Calculated properties

crystal	system	method	result
CH2CCHC(CH2)O on the (001) face of Al/Cu-terminated η2-CuAl in the b < c < a setting	-	rev-vdW-DF2	shortest C-Al distance (adsorbate C, surface Al) 2.02 Å; shortest C-Cu distance (adsorbate C, surface Cu) 2.30 Å; shortest O-Al distance (adsorbate O, surface Al) 1.86 Å; max. C-C bond length (adsorbate) 1.49 Å; C–O bond distance in the adsorbate 1.32 Å
Al(C2H5)2(acac)/Al-terminated NiAl(100)	acac: acetylacetonate	rev-vdW-DF2	shortest C-Al distance (adsorbate C, surface Al) 2.16 Å; shortest O-Al distance (adsorbate O, surface Al) 1.90 Å; longest Al–C bond in the adsorbed species 1.99 Å; max. C-C bond length (adsorbate) 1.54 Å; longest Al–O bond in the adsorbed species 1.90 Å; longest C–O bond in the adsorbed species 1.48 Å